Calculated properties

bare Cu(111), ordered monolayer of the phosphonic acid C18H39O3P (R-PO(OH)2 → RPO3* + H2, R = octadecyl), 4.55 molecules per nm², 1 per cell by rev-vdW-DF2 (remark: this kind of calculation missed its lab check) -> adlayer thickness from the outermost atom of the uncoated surface to that of the adsorbates, disregarding hydrogen 20.9 Å
pristine Co(0001), ordered monolayer of the amine C18H39N (R-NH2 → RNH2*, R = octadecyl), 5.44 molecules per nm², 2 per cell by rev-vdW-DF2 (remark: this kind of calculation missed its lab check) -> adlayer thickness from the outermost atom of the uncoated surface to that of the adsorbates, disregarding hydrogen 23.8 Å
pristine W(110), ordered monolayer of the amine C4H11N (R-NH2 → RNH2*, R = butyl), 3.54 molecules per nm², 1 per cell by rev-vdW-DF2 (remark: this kind of calculation missed its lab check) -> adlayer thickness from the outermost atom of the uncoated surface to that of the adsorbates, disregarding hydrogen 5.3 Å
pristine m-ZrO2(-111), ordered monolayer of the alcohol C12H26O (R-OH → RO* + H*, R = dodecyl, H* on a surface anion), 2.25 molecules per nm², 1 per cell by rev-vdW-DF2 (remark: this kind of calculation missed its lab check) -> adlayer thickness from the outermost atom of the uncoated surface to that of the adsorbates, disregarding hydrogen 7.2 Å
bare anatase TiO2(101), ordered monolayer of the amine C4H11N (R-NH2 → RNH2*, R = butyl), 5.17 molecules per nm², 2 per cell by rev-vdW-DF2 (remark: this kind of calculation missed its lab check) -> adlayer thickness from the outermost atom of the uncoated surface to that of the adsorbates, disregarding hydrogen 6.1 Å
pristine Ta(110), ordered monolayer of the carboxylic acid C5H10O2 (R-COOH → RCOO* + ½ H2, R = butyl), 5.21 molecules per nm², 2 per cell by rev-vdW-DF2 (remark: this kind of calculation missed its lab check; a carboxylate has bent over, and binds through its carbon too) -> adlayer thickness from the outermost atom of the uncoated surface to that of the adsorbates, disregarding hydrogen 6.8 Å
pristine Mo(110), ordered monolayer of the alkyne C6H10 (R-C≡CH → RCC* + ½ H2, R = butyl), 3.58 molecules per nm², 1 per cell by rev-vdW-DF2 (remark: this kind of calculation missed its lab check) -> adlayer thickness from the outermost atom of the uncoated surface to that of the adsorbates, disregarding hydrogen 5.4 Å
pristine Ru(0001), ordered monolayer of the phosphonic acid C10H6F17O3P (R-PO(OH)2 → RPO3* + H2, R = 1H,1H,2H,2H-perfluorodecyl), 2.27 molecules per nm², 1 per cell by rev-vdW-DF2 (remark: this kind of calculation missed its lab check) -> adlayer thickness from the outermost atom of the uncoated surface to that of the adsorbates, disregarding hydrogen 11.7 Å
bare AlN(10-10) surface, ordered monolayer of the thiol C18H38S (R-SH → RS* + H*, R = octadecyl, H* on a surface anion), 2.59 molecules per nm², 2 per cell by rev-vdW-DF2 (remark: this kind of calculation missed its lab check) -> adlayer thickness from the outermost atom of the uncoated surface to that of the adsorbates, disregarding hydrogen 12.6 Å
α-cristobalite SiO2(101) with 4.9 single silanols per nm², ordered monolayer of the silanetriol C12H25F3O3Si (O-H* + R-Si(OH)3 → O-Si(OH)2R* + H2O, R = 12,12,12-trifluorododecyl), 2.45 molecules per nm², 1 per cell by rev-vdW-DF2 (remark: this kind of calculation missed its lab check; the silanes aren't cross-linked) -> adlayer thickness from the outermost atom of the uncoated surface to that of the adsorbates, disregarding hydrogen 10.1 Å
bare (0001)-oriented α-Al2O3 substrate, ordered monolayer of the sulfonic acid C10H5F17O3S (R-SO3H → RSO3* + H*, R = 1H,1H,2H,2H-perfluorodecyl, H* on a surface anion), 3.41 molecules per nm², 2 per cell by rev-vdW-DF2 (remark: this kind of calculation missed its lab check) -> adlayer thickness from the outermost atom of the uncoated surface to that of the adsorbates, disregarding hydrogen 14.2 Å
Si(100)-(2×1), with one H on each dimer atom, ordered monolayer of the alkene C20H40 (Si-H* + R-CH=CH2 → Si-CH2CH2R*, R = octadecyl), 3.38 molecules per nm², 2 per cell by rev-vdW-DF2 (remark: this kind of calculation missed its lab check) -> adlayer thickness from the outermost atom of the uncoated surface to that of the adsorbates, disregarding hydrogen 15.2 Å